Computed values

We ran PBEsol on LaCoH6 (space group R-3m) (-1.5% biaxial strain in the (0001) plane) and found that its ΔE vs. the undeformed cell is 2.231 meV/atom and its direction-averaged in-plane stress σ_ip (positive for tension) is -2.782 GPa.